Simulation summary

WYN₃ in No. 11, Y_W center by DD-RSH-CAM → transition level above valence band (+2/+1) 1.26 eV, transition level below conduction band (+2/+1) 1.50 eV, transition level above valence band (+1/-2) 1.57 eV, transition level below conduction band (+1/-2) 1.19 eV, transition level above valence band (-2/-3) 1.60 eV, transition level below conduction band (-2/-3) 1.17 eV
Na4MgTeO6 in C2, Na vacancy, site 2a at 0 0 0 by r2SCAN with HSE06 band edges (remark: further charges may be stable) → transition level above valence band (0/-1) 1.69 eV, transition level below conduction band (0/-1) 2.92 eV
ZnMg₂O₃ in No. 36, Znᵢ center by r2SCAN with HSE06 band edges (remark: further charges may be stable) → unpaired electrons (charge +2) 0.00, unpaired electrons (charge +1) 1
BaDy2PdO5 in P4/mbm, Ba vacancy, in the growth that favours it most by r2SCAN with HSE06 band edges (remark: further charges may be stable) → formation energy with Fermi level in mid gap 0.68 eV